First-principles data

With PET-OMAD-S (machine-learned potential), we obtain for MgAlSi (space group No. 129) a G_VRH of 19.31 GPa, a Hill Young's modulus EH of 52.35 GPa, an elastic constant C11 of 89.27 GPa, an elastic constant C12 of 34.99 GPa, an elastic constant C13 of 51.68 GPa and an elastic constant C33 of 93.26 GPa.